{"formula": "polar Pca2₁ Hf0.5Zr0.5O2 with cation-site fractions of 6.25% Y and 6.25% Ta", "case": "0 GPa, one Hf14Zr14Y2Ta2O64 quasirandom supercell, lowest of the unconstrained ferroelectric switching paths found, 32 formula units", "xc": "HSE06 on r²SCAN+rVV10 geometries", "remark": "not checked against measurements", "switching barrier [meV per formula unit]": 44.7}